Formula; Symmetry; Method; Result
BLaN2; P-1; r2SCAN; B0 128 GPa
Ca2Ga2O5; Ima2; r2SCAN; "avg. Bader charge (Ca) 1.59 e; avg. Bader charge (Ga) 1.94 e; avg. Bader charge (O) -1.41 e"